First-principles data

Task: estimate the r2SCAN-D4//ωB97X-D3(BJ) result for the gas-phase dissociative electron attachment e⁻ + Si(nBu)F3 → SiF3 + nBu⁻ (remark: not checked against measurements).
Answer: thermochemical reaction threshold ΔE(0 K) 4.07 eV

Task: estimate the transition-state theory on r2SCAN+rVV10 result for Mo(CO)6 adsorbed on a full inhibitor layer of (dimethylamino)trimethylsilane (bound by SiMe3(NMe2) → SiC5H14N* + ½ H2; 2.0 per nm²), less one molecule per cell, on clean Mo(110) (simulation cell cross-section 1.54 nm²) (remark: not checked against measurements; the adsorbed molecule has taken so much charge that it has all but reacted; with estimated vibrations).
Answer: Arrhenius Ea for molecular desorption at 250 °C 5.83 eV, log10 of the frequency factor for molecular desorption in s⁻¹ at 250 °C 20.5, log10 of the first-order rate constant for molecular desorption in s⁻¹ at 150 °C -49.0, log10 of the first-order rate constant for molecular desorption in s⁻¹ at 250 °C -35.7 and log10 of the first-order rate constant for molecular desorption in s⁻¹ at 350 °C -26.7

Q: What does rev-vdW-DF2 give for an ordered monolayer of the phosphonic acid C8H19O3P (R-PO(OH)2 → RPO3H* + ½ H2, R = octyl) on clean Ag(111) (remark: not checked against measurements; a small difference, which magnifies errors)?
A: The energy change per molecule added on taking the packing density from 3.47 to 3.97 per nm² (negative if energy is released) is -2.1 eV and the energy change per molecule added on taking the packing density from 3.97 to 4.63 per nm² (negative if energy is released) is -1.1 eV.

Task: estimate the HSE06 on r2SCAN+rVV10 geometries result for Mn-substituted polar orthorhombic ZrO2 with Mn on 3.12% of cation sites and 1.56% of the O sites vacant to compensate it (zero stress, one Zr31MnO63 special quasirandom structure (SQS)) (remark: not checked against measurements).
Answer: computed band gap Eg (counting any defect levels) 3.55 eV

Q: What does DFT-r2SCAN give for an O vacancy near the interface of amorphous Al2O3 on amorphous SiO2 (5.9 Å into the amorphous SiO2 from interface 1, at a site bonded to 2 Si) (remark: one site in one model; not converged with the cell's size; the same calculation in HSE06 missed its lab check)?
A: The effective correlation energy U (negative for negative-U behavior), charge state +1 is 0.17 eV, the effective correlation energy U (negative for negative-U behavior), charge state 0 is 2.95 eV and the effective correlation energy U (negative for negative-U behavior), charge state -1 is 0.51 eV.

Task: estimate the scalar-relativistic r2SCAN result for an isolated pair of neutral He and Ni atoms (lowest electronic state found, positive if the Ni end is positive).
Answer: dipole at 0.25 Å internuclear separation 1.38 D, dipole at 0.3 Å internuclear separation 1.54 D, dipole at 0.35 Å internuclear separation 1.71 D, dipole at 0.4 Å internuclear separation 1.87 D, dipole at 0.45 Å internuclear separation 2.00 D and dipole at 0.5 Å internuclear separation 2.08 D

Task: estimate the optB88-vdW//r2SCAN+rVV10 result for the reaction Ru(tmm)(CO)3 → Ru(tmm)(CO)2* + CO (Ru(tmm)(CO)3 = tricarbonyl(trimethylenemethane)ruthenium) at a full inhibitor layer of ethanol (bound by EtOH + OH* → C2H5O* + H2O; 4.1 per nm²), less one molecule per cell, on a-TiO2 with an OH site density of 4.1 sites/nm² (simulation cell cross-section 1.46 nm²) (remark: not checked against measurements; one patch of a glass that a learned potential made).
Answer: adsorbed-product state energy with respect to the isolated reactants 0.51 eV and overall reaction energy, separated reactants to separated products 0.83 eV

Task: estimate the DFT-PBEsol result for Zr-doped wurtzite AlN with Zr on 12.5% of cation sites and charge-compensating vacancies on 4.17% of cation sites (unstressed, one Al40Zr6N48 SQS, +P to −P along the lowest unconstrained path located, 48 f.u. switched) (remark: not checked against measurements).
Answer: ΔEsw (switching barrier) 65.8 meV per formula unit